According to r2SCAN, Br3Eu5O10Se2 (C2/m, No. 12) has a magnetisation of 1.00 T.
According to r2SCAN, FeNi2Se4 (C2/m, No. 12) has an elastic constant (C11) of 98.5 GPa, an elastic constant (C12) of 43.3 GPa, an elastic constant (C13) of 43.5 GPa, an elastic constant (C22) of 130 GPa, an elastic constant (C23) of 51.4 GPa and an elastic constant (C33) of 126 GPa.